Simulation summary

| compound | system | functional | remark | principal ²⁹Si hyperfine value (smallest in size) [MHz] | principal ²⁹Si hyperfine value (middle in size) [MHz] | principal ²⁹Si hyperfine value (largest in size) [MHz] |
|---|---|---|---|---|---|---|
| 4H-SiC | pair made of a Ti-for-Si substitution and an O-for-C substitution (Ti_Si–O_C), 4H polytype, charge -1, spin 1/2, on the hexagonal site of C and the quasi-cubic site of Si, about Cs symmetry, nucleus: Si with 4 C at 1.84 to 1.89 Å, 3.32 Å from the atom with the most spin, mean of 2 alike | HSE | the isotropic part lacks core polarization | -15.6 | -16.2 | -19.9 |